With HISS, we obtain for interstitial oxygen near the interface between amorphous SiO2 and amorphous InGaZnO4 in model 2 (5.1 Å into the amorphous SiO2 from interface 1, bonded to 2 Si at charge 0) (remark: one site in one model; shallow levels aren't counted; the defect moves or rebonds away from this site) an only stable charge state within the gap of amorphous InGaZnO4 of 0.00 e.